Computed values

MgAu2SnTe4 (space group I-4); r²SCAN; calculated density 6.607 g/cm³; mean nearest-neighbour distance 2.755 Å; cell parameter a 6.407 Å; c 12.82 Å; average distance from the Au site to its 4 nearest neighbors 2.742 Å
Zr2MoC (space group P-6m2); HSE06; formation energy -0.24 eV per atom
RbScCdF6 (space group P312); r²SCAN; formation energy -3.39 eV per atom
In4Al2P3As3 (space group P3m1), under an applied pressure of 4 GPa; r²SCAN; cell parameter a 4.071 Å; c 19.99 Å; calculated density 4.809 g/cm³; mean nearest-neighbour distance 2.448 Å; average distance from the Al site to its 4 nearest neighbors 2.418 Å
Cd4SnSe5 (space group I4/mmm); PBEsol; formation energy -0.47 eV per atom
VCo3Ga4 (space group P4/mmm); HISS; calculated bandgap 0.00 eV
Co2Si (space group P-62m); PBEsol (remark: without LO-TO splitting); ω_max(Γ) 517 cm⁻¹
MgV2O6 (space group C2/m), -1.2% uniaxial strain along [100]; mTASK (remark: doubtful: a label or description may not fit the structure that was computed); calculated smallest direct gap 3.703 eV
CaLaIr (space group P3m1), fixed SrLaIr cell; PBEsol; ρλ perpendicular to the c-axis 44.15 10⁻¹⁶ Ω m²; (ρλ)_c 35.78 10⁻¹⁶ Ω m²
SnC7Si4 (space group P1); PBEsol; near-Fermi-level density of states (DOS, window half-width ≈ 0.4 eV) 0.127 states/eV per atom
Ti2Se (space group P63/mmc), -3.6% (0001) biaxial strain; HSE06; calculated bandgap 0.00 eV
CsNaSe (space group P4/nmm); r²SCAN; frequency of the lowest Γ-point optical mode (negative values denote imaginary frequencies) 49.10 cm⁻¹; mean electronic dielectric constant ε∞ 3.744; n_avg (long-wavelength limit, mean over directions) 1.935; extraordinary minus ordinary refractive index -0.008
galena (PbS) (space group Fm-3m), -1% biaxial strain in the (111) plane; WC; total energy per atom referenced to zero strain 1.435 meV per atom; average in-plane normal stress (+ tensile, − compressive) -0.884 GPa
ZrTa3Ge2 (space group I4mm); r2SCAN+SOC (remark: doubtful: it includes the strain energy of another functional's geometry); formation energy -0.50 eV per atom
Cd2Zn3S2Te3 (space group R3m); HSE06; frequency of the lowest Γ-point optical mode (negative values denote imaginary frequencies) 26.62 cm⁻¹
VIrRhZn (space group Imm2); r²SCAN; volume 13.5 Å³ per atom
MgLaCuGa2 (space group I-4m2); PBEsol; volume 19.9 Å³ per atom
LaAgTe (space group P4/nmm); HSE06; near-Fermi-level density of states (DOS, window half-width ≈ 0.2 eV) 0.219 states/eV per atom
BaSnS3 (space group C2/m); PBEsol; calculated smallest direct gap 0.627 eV
cubic CdSe (space group F-43m); HSE06; calculated bandgap 1.50 eV; vs measured: band gap 1.7 eV (zincblende, 300 K)
Cd4ZnS5 (space group I-4m2); HSE06; volume 24.3 Å³ per atom
ZnP2 (space group P-3m1); rVV10 (remark: without LO-TO splitting); ω_max(Γ) 341 cm⁻¹
W3Te4 (space group P63/m), -3% [1-100] uniaxial strain; r²SCAN; frequency of the lowest Γ-point optical mode (negative values denote imaginary frequencies) 43.61 cm⁻¹
CdZn2S3 (space group I-4m2), +1.5% (001) biaxial strain; PBEsol; CBM effective mass 0.15 mₑ